1. bare (010)-oriented β-Ga2O3 surface, surface Ga atom (bonded to H and 3 O; 0.2 Å above the adsorbate-free surface's top heavy atom) beside reacted SiH3(NiPr2) (split into C6H16NSi (on Ga and O) and H (on Ga)), areal coverage of 0.73 per square nanometer: r2SCAN on r2SCAN+rVV10 geometries (remark: the surface is metastable, as it has a lower form; other products may be lower) ground-state partial charge on Ga from Bader analysis 1.60 e, q_Bader(Ga) with the core hole (hole charge included) 1.97 e
2. GaP, Hf incorporated on the Ga sublattice, charge +1, atom: Ga with 4 P at 2.35 to 2.39 Å, 3.9 Å from the defect: r²SCAN ground-state q_Bader(Ga) 0.80 e, change in Ga Bader charge relative to the perfect crystal 0.00 e